Computed values

r2SCAN run on Cl-for-Al substitution at the (112)[1-10] symmetric tilt grain boundary in the θ phase CuAl2, solute on the roomiest Al site, 0.83 nm² of boundary per solute atom (remark: not checked against measurements; the solute relaxes over 1 Å off that site) finished: segregation energy relative to a substitutional site in bulk CuAl2 (negative = favorable segregation) = -0.86 eV